DFT results

With r²SCAN+rVV10, we obtain for the reaction Si-H* + HfCl4 → Si-HfCl3* + HCl on silicon (100) surface, 2×1 dimer reconstruction, with one hydrogen atom on each dimer atom (1.18 nm² cell) a length of the new Hf-Si bond in the product of 2.65 Å.